Simulation summary

| Crystal | Space group | System | Functional | Remark | Result |
|---|---|---|---|---|---|
| (100)-oriented TiPtPdAu surface | I-4m2 | slab thickness = 7.9 Å | mBEEF | - | mean density of states in a window of roughly ±0.2 eV centred on EF 0.896 states/eV per atom |
| La2Zr3Zn2 | - | (11-20)-oriented slab, roughly 8 angstroms thick, using the ordered phase's crystallographic axes | GGA-PBEsol | - | mean density of states in a window of roughly ±0.2 eV centred on EF 1.170 states/eV per atom |
| V2Se | P4/nmm | two-dimensional structure, 3L | HISS+SOC | - | mean density of states in a window of roughly ±0.2 eV centred on EF 0.444 states/eV per atom |
| Mo2RuNi | I4/mmm | (100) surface, 5.7 Å film | r²SCAN | - | mean density of states in a window of roughly ±0.2 eV centred on EF 0.986 states/eV per atom |
| (11-20)-oriented MgGa surface | P-6m2 | slab thickness = 4.7 Å | HSE12 | - | mean density of states in a window of roughly ±0.2 eV centred on EF 0.310 states/eV per atom |
| Co2PdNi4 | R-3m | - | r²SCAN | - | mean density of states in a window of roughly ±0.2 eV centred on EF 1.147 states/eV per atom; spin polarization near the Fermi level -74.70 %; largest local spin magnetic moment μ_spin 2.026 Bohr magnetons |
| BaGa3 | P6_3/mmc | - | r²SCAN+D3(BJ) | - | mean density of states in a window of roughly ±0.2 eV centred on EF 0.571 states/eV per atom |
| (010)-oriented Ta2MoN3 surface | Pmc2_1 | slab thickness = 8.9 Å | optPBE-vdW | - | mean density of states in a window of roughly ±0.2 eV centred on EF 0.577 states/eV per atom |
| (101)-oriented WMo4Si3 surface | I4/mcm | slab thickness = 10.9 Å | HSE | - | mean density of states in a window of roughly ±0.2 eV centred on EF 0.522 states/eV per atom |
| SnHgS2 | P-1 | (100) surface, 11.2 Å film | r²SCAN | - | mean density of states in a window of roughly ±0.2 eV centred on EF 0.313 states/eV per atom |
| (100)-oriented WRhNi6 surface | I4/mmm | slab thickness = 7.3 Å | HSE | - | mean density of states in a window of roughly ±0.2 eV centred on EF 0.342 states/eV per atom; spin polarization near the Fermi level 25.84 %; largest local spin magnetic moment μ_spin 1.038 Bohr magnetons |
| (11-20)-oriented GeSi6C surface | R3m | slab thickness = 5.5 Å | r²SCAN | doubtful | mean density of states in a window of roughly ±0.2 eV centred on EF 0.247 states/eV per atom |
| CrTiSiN | R3m | - | GAM | - | mean density of states in a window of roughly ±0.2 eV centred on EF 0.606 states/eV per atom; mean Fermi speed 3.118 10⁵ m/s; spin polarization near the Fermi level -10.42 %; largest local spin magnetic moment μ_spin 2.234 Bohr magnetons |
| (100)-oriented Fe4ZnGa surface | C2/m | slab thickness = 7.0 Å | HSE | doubtful: the cells may differ in a second way, such as a distortion that only some of them made, so their differences needn't come from the stated change | mean density of states in a window of roughly ±0.2 eV centred on EF 0.372 states/eV per atom; spin polarization near the Fermi level -23.81 %; largest local spin magnetic moment μ_spin 3.047 Bohr magnetons |
| CoNi2Cu2 | P-3m1 | (10-10) surface, 8.6 Å film | r²SCAN | - | mean density of states in a window of roughly ±0.2 eV centred on EF 0.765 states/eV per atom; spin polarization near the Fermi level -61.22 %; largest local spin magnetic moment μ_spin 2.055 Bohr magnetons |
| (11-20)-oriented Sc2AsS surface | R-3m | slab thickness = 9.3 Å | HSE | - | mean density of states in a window of roughly ±0.2 eV centred on EF 0.407 states/eV per atom |
| Ti5Mn4Co | P4/mmm | - | BLYP | - | mean density of states in a window of roughly ±0.2 eV centred on EF 0.897 states/eV per atom; spin polarization near the Fermi level -48.61 %; largest local spin magnetic moment μ_spin 1.107 Bohr magnetons |
| (001)-oriented AgAl surface | Fd-3m | slab thickness = 4.0 Å | HISS | doubtful: the k-mesh, or the interpolation on it, may be too coarse | mean density of states in a window of roughly ±0.2 eV centred on EF 0.328 states/eV per atom |
| (100)-oriented BaCaSb surface | P4/nmm | slab thickness = 12.3 Å | vdW-DF2 | - | mean density of states in a window of roughly ±0.2 eV centred on EF 1.144 states/eV per atom |
| WReS4 | Cm | - | DFT-LDA | - | mean density of states in a window of roughly ±0.2 eV centred on EF 0.466 states/eV per atom |
| (0001)-oriented D019 Co3Pt surface | - | slab thickness = 4.1 Å | r²SCAN | - | mean density of states in a window of roughly ±0.2 eV centred on EF 0.849 states/eV per atom; spin polarization near the Fermi level -64.25 %; largest local spin magnetic moment μ_spin 2.173 Bohr magnetons |
| (001)-oriented Zr2Ag4Zn3 surface | Fmmm | slab thickness = 13.4 Å | TASK | - | mean density of states in a window of roughly ±0.2 eV centred on EF 0.506 states/eV per atom |
| (10-10)-oriented Rh2Au3Zn4 surface | P-3m1 | slab thickness = 14.8 Å | r²SCAN | - | mean density of states in a window of roughly ±0.2 eV centred on EF 0.328 states/eV per atom |
| HfPd2Cu | P4/mmm | (110) surface, 7.1 Å film | r²SCAN+rVV10+SOC | - | mean density of states in a window of roughly ±0.2 eV centred on EF 0.351 states/eV per atom |